| formula | space group | system | theory | remark | result |
|---|---|---|---|---|---|
| amorphous mixed oxide of indium, gallium and zinc in the atomic proportions 1:4:1 | - | O atom (bonded to 1 In and 2 Ga; 3.45 Å from the defect) at interstitial H (charge +1; as a hydroxyl; nearest metals Ga at 2.4 Å, Ga at 2.4 Å, Ga at 2.7 Å, In at 3.1 Å and Ga at 3.1 Å) | HSE06 on r²SCAN geometries | such values missed their lab check; a learned potential made the glass | quadrupole coupling C_Q of ¹⁷O 5.73 MHz |
| amorphous gallium zinc oxide with an atomic Ga:Zn ratio of 1:5 | - | O atom (bonded to 4 Zn; 3.42 Å from the defect) at interstitial H (charge +1; as a hydroxyl; nearest metals Zn at 2.3 Å, Zn at 2.3 Å, Zn at 2.4 Å, Zn at 2.6 Å and Zn at 2.9 Å) | LAK on r²SCAN geometries | such values missed their lab check; a learned potential made the glass | quadrupole coupling C_Q of ¹⁷O 1.85 MHz |
| amorphous indium zinc oxide with an atomic In:Zn ratio of 1:5 | - | O atom (bonded to 1 In and 3 Zn at 1.99 to 2.15 Å), undefected host, quenched structure no. 4 | HSE06 on r²SCAN geometries | such values missed their lab check; a learned potential made the glass | quadrupole coupling C_Q of ¹⁷O -1.95 MHz |
| interstitial O near the interface of amorphous Al2O3 on amorphous InGa3Zn2O8 | - | 5.4 Å into the amorphous Al2O3 from interface 1, bonded to 1 Al + 1 O at charge 0, bonded to 3 Al at charge -2 | HSE06 | one site in one model; this method missed its lab check; includes rebonding | mass-weighted displacement ΔQ between the charge states (0/-2) 12.2 amu^½ Å |
| free-standing HfO₂ slab (parent phase: tetragonal P42/nmc, orientation: (110), cation layers: 6) | - | Miller indices referred to a 3.6 × 3.6 × 5.2 Å cell, 2 NH₃ adsorbed per 26 Å² surface cell on each side | r²SCAN+rVV10 | not checked against measurements; it may have no barrier to the lower form; only metastable | mean cation Bader charge in cation layer 2 (counted from the surface, mean of both faces) 2.66 e; mean cation Bader charge in cation layer 3 (counted from the surface, mean of both faces) 2.67 e |
| α-cristobalite SiO₂(101) surface with 4.9 single silanol groups per nm² | - | Zn atom (in C6H18SbSi2Zn; bonded to Sb, and to O of the surface) of the adsorbed product of the step O-ZnCl* + Sb(SiMe3)3 → O-Zn(Sb(SiMe3)2)* + SiMe3Cl (earlier: ZnCl2 binds at O-H and loses Cl as HCl), adsorbed at a surface density of 0.61 × 10¹⁴ per cm² | PBEsol ΔSCF on r²SCAN+rVV10 geometries | not checked against measurements; the product may have lower forms; less sure, as electrons probably drifted into a level that the hole pulls down | core-level Zn 2p3/2 binding-energy shift (relative to Zn bonded to 2 Cl in gaseous ZnCl2) -2.89 eV |
| MgF₂(110) surface | - | ligand transfer F* + TiCl4 → Cl* + TiFCl3, which hands Cl to a top Mg atom (originally bonded to 5 F), in-plane supercell area: 1.58 nm2 | r²SCAN+rVV10 | the ligand ends on another atom | Cl-Mg distance in the product between the atoms that were meant to bond 3.77 Å |
| orthorhombic zirconium silicide ZrSi₂ | Cmcm | Re interstitial migration, c < a < b setting | RPBE on r²SCAN geometries | not checked against measurements | migration barrier (within the (010) plane) 3.51 eV; upper bound on the migration barrier (in all three dimensions) 5.87 eV; solution energy at the highest saddle (against bulk Re) 4.16 eV |
| fluorine-doped silicate glass (SiOF) with 7 at% F (Si₃₆F₈O₆₈ supercell) | - | reaction Si-O + HBr → Si-Br + H-O of one molecule with one Si-O bond, one bond picked for low TS energy, r = 1.62 Å, attacked Si coordination: 1 F + 3 O, leaving O coordination: 2 Si, angle at leaving atom: 122° | transition-state theory on r²SCAN+rVV10 | not checked against measurements; the glass is a bond-switching model; rough, as the saddle's unstable mode wasn't resolved; the attacked bond doesn't fully break; no tunnelling or back reaction | log10 of the prefactor in s⁻¹ (including the zero-point term, 900 °C) 11.4 |
| amorphous indium gallium oxide with an atomic In:Ga ratio of 2:1 | - | O atom (bonded to 1 In and 2 Ga; 2.77 Å from the defect) at an O vacancy (charge +2; the missing O was bonded to 3 In and 1 Ga; nearest metals In at 2.4 Å, Ga at 2.5 Å, In at 2.5 Å, In at 2.6 Å and Ga at 3.3 Å) | HSE06 on r²SCAN geometries | such values missed their lab check; a learned potential made the glass; includes a lasting rearrangement of the glass | quadrupole coupling C_Q of ¹⁷O 5.52 MHz |
| a Si vacancy near the interface of Hf0.5Zr0.5O2/SiO2 on Si(001) | - | 1.7 Å into the Si from interface 1, the upper (001) face of Si against SiO2, at a site bonded to 4 Si | TASK | one site in one model; one charge is only metastable; includes a wider rearrangement of the stack; the same calculation in HSE06 missed its lab check | transition level above valence band of Si (0/-1) 1.74 eV |
| surface step MoO₂Cl₂* + SiI₃* → MoO₂Cl* + SiClI₃* at MoSi₂(110) in its tetragonal phase with mixed Mo/Si termination | - | - | rev-vdW-DF2 | this method puts whole depositions too far uphill | reaction energy (each species adsorbed separately) 0.58 eV |
| tetragonal titanium nitride Ti₂N | P4₂/mnm | P interstitial migration, in its equilibrium configuration P kicks out a host N atom and occupies its site | r²SCAN+rVV10 on rescaled r²SCAN geometries | not checked against measurements; the lowest interstitial has a host atom off its site, which may take a high barrier to reach; in the undisturbed crystal it would dissolve less, bind to vacancies more strongly and perhaps move faster; a lower path may have been missed; reaching this path from the most stable site may cost more | migration barrier for diffusion in three dimensions (without zero-point energy) 2.87 eV; migration barrier for diffusion in three dimensions (with zero-point energy from r2SCAN) 2.86 eV |
| HfSiO4 | I41/amd | F on O's site next to P on Si's site, charge +1, spin 1/2, about Cs symmetry, nucleus: P with 3 O at 1.54 Å, part of the defect and with the most spin | HSE06 | this charge is never the stable one; the isotropic part lacks core polarization | principal ³¹P hyperfine value (smallest in size) 2267 MHz; principal ³¹P hyperfine value (middle in size) 2271 MHz; principal ³¹P hyperfine value (largest in size) 2791 MHz |
| Si | - | Te at a substitutional site paired with Sn at a substitutional site, charge +1, spin 1/2, about C3v symmetry, nucleus: Si with 4 Si at 2.35 to 2.36 Å, 3.62 Å from the atom with the most spin, mean of 6 alike | r²SCAN on HSE06 geometries | probably depends on the cell's size | net spin on the atom (in its Voronoi cell) 0.010 electrons |
| rhombohedral Sb₂Te₃ | - | interstitial Pd | r²SCAN+rVV10 | - | distance from the Pd atom to its nearest neighbour, Te (charge 0) 2.84 Å |
| amorphous GaF₃ (a-GaF₃) | - | reaction Ga(C2H5)* + F* + Zn(C2H5)2(g) → Ga(C2H5)2* + ZnF(C2H5)(g) at a top Ga atom (originally bonded to 5 F), in-plane supercell area: 1.39 nm2 | ωB97M-V//r²SCAN+rVV10 | not checked against measurements; a state may be metastable; one site of one small amorphous model | reaction energy of the ligand's uptake 0.53 eV |
| C₂H₆* → C₂H₅* + H* step on Al-terminated D0₂₃-ZrAl₃(110) | - | - | optB88-vdW//rev-vdW-DF2 | the same calculation in rev-vdW-DF2 missed its lab check | activation barrier from the adsorbed reactant 1.38 eV; energy of the transition state relative to the gas-phase reactant 1.12 eV |
| 6-atom Zn cluster on the Al(111) surface | - | most stable three-dimensional or standing geometry | r²SCAN+rVV10 | - | shortest Zn-Zn distance within the cluster 2.46 Å; shortest distance to a surface Al atom 2.56 Å; net Hirshfeld spin moment on the cluster 0.0 μB; adhesion energy against the free cluster frozen in this shape (positive if bound) 6.35 eV |
| shorted parallel-plate capacitor made of (0001)-oriented WZ Al₀.₆₇Sc₀.₃₃N and (111)-oriented, titanium-terminated TiN electrodes | - | 8 cation planes thick, ordered alloy with zigzag chains of the rarer cation, rock-salt TiN strained to fit the film, abrupt single-domain model, with Sc in place of all the outermost cations at its top interface, polarized toward the top interface | PBEsol with a finer k-mesh on r²SCAN+rVV10 geometries | the same calculation in HSE06 missed its lab check; the electrode is strained by up to 5.6% | electron barrier (interface that the polarization points away from) 0.38 eV; electron barrier (interface that the polarization points toward) 1.18 eV; hole barrier (interface that the polarization points away from) 2.43 eV; hole barrier (interface that the polarization points toward) 1.64 eV |
| amorphous indium gallium oxide with an atomic In:Ga ratio of 1:2 | - | In atom (bonded to 5 O and 1 H; to 5 O without the defect; 2.38 Å from the defect) at interstitial H (charge -1; as H on metal; nearest metals Ga at 1.8 Å, In at 2.1 Å, In at 2.4 Å, In at 3.3 Å and Ga at 3.5 Å) | r²SCAN | such values missed their lab check, which had only other elements; a learned potential made the glass; usually not the lowest form at this charge; includes a lasting rearrangement of the glass | quadrupole coupling C_Q of ¹¹⁵In -233 MHz; field-gradient asymmetry η 0.88 |
| the aqueous cleavage of the Si-Si bond of SiH(OSiH3)(SiH3)-SiH3 (a cluster model of silicon's native oxide) by HF2⁻ with NH4⁺ | - | 3 further explicit waters, etchant at 1 mol/L, its parts already together, associative path | PBE0-D3(BJ)/SMD//B3LYP-D4 | this method missed its lab check | Gibbs energy of the reactant complex relative to the separated reactants (25 °C) 34.1 kJ/mol; Gibbs energy of the first transition state relative to the separated reactants (Si-F forms and 2 H transfers, 25 °C) 48.5 kJ/mol; Gibbs energy of the first intermediate relative to the separated reactants (adduct, 25 °C) 43.6 kJ/mol; Gibbs energy of the second transition state relative to the separated reactants (Si-Si breaks, 25 °C) 86.5 kJ/mol; Gibbs energy of the second intermediate relative to the separated reactants (with the bond broken and a new group on the center, 25 °C) 79.4 kJ/mol; Gibbs energy of the third transition state relative to the separated reactants (Si-F forms and 3 H transfers, 25 °C) 84.2 kJ/mol |
| the aqueous cleavage of the Si-O bond of SiF3-OSiH3 (a cluster model of SiO2) by H3PO4 | - | 2 further explicit waters, etchant at 1 mol/L, associative path | r²SCAN-D4/SMD//B3LYP-D4 | this method missed its lab check | Gibbs energy barrier at 25 °C (largest rise from the reactants or any minimum reached first) 45.7 kJ/mol; log10 of the Eyring rate per bond in s⁻¹ (25 °C, 1 mol/L of etchant) 4.8 |
| β-ZrF4(-111) | - | ligand transfer F* + Ga(CH3)3 → CH3* + GaF(CH3)2, which hands CH3 to a top Zr atom (originally bonded to 6 F), 1.80 nm² cell | rev-vdW-DF2//r²SCAN+rVV10 | r2SCAN+rVV10 missed its lab check on barriers; a higher saddle may lie on the way; a lower path may exist; a more strongly bound state lies off this path | overall barrier (largest rise from any state to a later one, desorption included) 1.57 eV |